Simulation summary

| crystal | system | theory | remark | result |
|---|---|---|---|---|
| cleavage of the Si–N bond of the silicon nitride cluster model Si(NH2)3-N(SiH3)2 by HCl in aqueous solution | 3 more waters included explicitly, 1 mol dm⁻³ etchant with its components already associated, proceeds directly with no adduct | PBE0-D3(BJ)/SMD//B3LYP-D4 | this method missed its lab check | ΔGRC relative to isolated reactants (T = 25 °C) -31.4 kJ mol⁻¹; Gibbs free energy of the transition state (Si–Cl formation, Si–N cleavage) relative to the separated reactants at 25 °C 59.9 kJ mol⁻¹; relative free energy of the product complex (PC) at 25 °C, with the sum of the isolated reactants set to zero -36.9 kJ mol⁻¹ |
| the aqueous cleavage of the B-O bond of [B(OH)F2-OSiH3]⁻ (a cluster model of borosilicate glass) by HF with H3O⁺ | 3 further explicit waters, etchant at 1 mol/L, its parts already together, dissociative path | LC-ωPBE-D3(BJ)/SMD//B3LYP-D4 | this method missed its lab check | ΔGRC relative to isolated reactants (T = 25 °C) 0.0 kJ mol⁻¹; Gibbs energy of the first transition state relative to the separated reactants (B-O breaks and 2 H transfers, 25 °C) 51.2 kJ/mol; Gibbs free energy of the intermediate (bond cleaved, nothing in its place) relative to the separated reactants at 25 °C 45.7 kJ mol⁻¹; relative free energy of the product complex (PC) at 25 °C, with the sum of the isolated reactants set to zero -12.5 kJ mol⁻¹ |